Compound & Symmetry & Theory & Largest lasting magnetic moment of any d shell in the paramagnetic regime [μ_B] & Largest instantaneous d-shell moment m$_{inst}$ [μ_B] \\
\hline
Nb$_{2}$Co$_{2}$GaAs & I-42d & PBEsol+DMFT & 0.000 & 1.713 \\